DFT results

Q: What does SevenNet-l3i5 (machine-learned potential) give for K5ClBr4 in No. 139?
A: The ΔE_f is -1.88 eV per atom.

Task: estimate the MACE-MPA-0 (machine-learned potential) result for Au3Fe in C2/m.
Answer: ΔE_f 0.14 eV per atom